DFT results

K₂MgTe₂ in Ibam, #72 by r²SCAN => bulk modulus B 18 GPa
Ti4V7WO28 in R3 by r²SCAN => bulk modulus B 62 GPa
CaTcO3 in Pnma by GGA-PBEsol => bulk modulus B 190 GPa
Y₆Bi₁₇PdO₃₆ in P1, #1 by r²SCAN => bulk modulus B 54 GPa
NiIrSi in F-43m by r²SCAN => bulk modulus B 233 GPa
GdMoO₄Cl in C2/m, #12 by r²SCAN => bulk modulus B 75 GPa
YSc3O6 in P21/m by r²SCAN+rVV10 => bulk modulus B 187 GPa
SrCd₂Sb₂ in P-3m1, #164 by r²SCAN+rVV10 => bulk modulus B 45 GPa